First-principles data

DFT-HSE06 predicts that Au on Ta's site in ferroelectric LiTaO3 in R3c has a nearest-neighbour Au–O distance, charge state +4 of 1.94 Å, an Au dopant offset from the lattice site at q = +4 of 0.20 Å, a nearest-neighbour Au–O distance, charge state +3 of 1.95 Å, an Au dopant offset from the lattice site at q = +3 of 0.21 Å, a nearest-neighbour Au–O distance, charge state +2 of 1.94 Å and an Au dopant offset from the lattice site at q = +2 of 0.18 Å.